[BLYP] Ti2AlN MAX phase, -3% (0001) biaxial strain: density of states within about 0.2 eV of the Fermi energy = 0.456 states/eV per atom
[r2SCAN meta-GGA] ZrSe2 (zirconium diselenide), two-dimensional (2D) nanosheet, uniaxially strained in-plane by +6%, normal to a shortest lattice vector: conduction band minimum below the vacuum level = 5.14 eV